Computed values

At the DFT (PBE) level, the (010) face of WNbO4 [Cmmm] (10.6 Å thin film) (remark: doubtful: it includes the strain energy of another functional's geometry) shows a surface energy σ of 1.2 J/m2.
At the DFT (PBEsol) level, the (110) face of cristobalite-like GeSe2 [I-42d] (8.1 Å thin film) shows a surface energy σ of 0.5 J/m2.
At the DFT (PBE) level, the (001) face of SrCuO2 [Cmcm] (4.0 Å thin film) shows a surface energy σ of 0.8 J/m2.
According to DFT-LDA, the (11-20) surface of PbSiGe2 [R3m] (6.3 Å film) (remark: doubtful: it includes the strain energy of another functional's geometry) has a surface energy σ of 0.9 J/m2.
According to DFT (PBEsol), the (110) face of zinc-blende TlBi (4.8 Å thin film) has a surface energy σ of 0.2 J/m2.
According to SevenNet-0 (machine-learned potential), the (100) surface of MnP-type CrP [Pnma] (10.6 Å film) has a surface energy σ of 2.0 J/m2.
At the MACE-MPA-0 (machine-learned potential) level, the (11-20) face of CaCu2ZrSn2 [R3m] (6.7 Å thin film) shows a surface energy σ of 1.1 J/m2.
According to revPBE, the (10-10) surface of Re2N [P63/mmc] (5.0 Å film) (remark: doubtful: it includes the strain energy of another functional's geometry) has a surface energy σ of 1.7 J/m2.
At the DFT (PBE) level, the (001) surface of ReSTe [F-43m] (15.0 Å film) (remark: doubtful: it includes the strain energy of another functional's geometry) shows a surface energy σ of 0.5 J/m2.
At the vdW-DF-cx level, the (11-20) surface of ZnSiN2 [R3m] (6.1 Å film) (remark: doubtful: it includes the strain energy of another functional's geometry) shows a surface energy σ of 1.6 J/m2.
At the PET-OMat-S (machine-learned potential) level, the (110) face of K3GaP2 [C2/c] (7.3 Å thin film) shows a surface energy σ of 0.2 J/m2.
According to DFT (PBE), the (11-20) surface of Sc2O3 [R3m] (10.2 Å film) (remark: doubtful: it includes the strain energy of another functional's geometry) has a surface energy σ of 0.7 J/m2.